chlorine-passivated silicon (001) surface with 2×1 periodicity, reaction SiCl2(g) + Cl* → SiCl3* (insertion in a surface bond) at a surface Si atom, 2.36 nm² cell / r2SCAN+rVV10 (remark: not checked against measurements) / reactant adsorption energy (negative if bound): -0.28 eV / E_rxn (product vs. separated reactants): -1.67 eV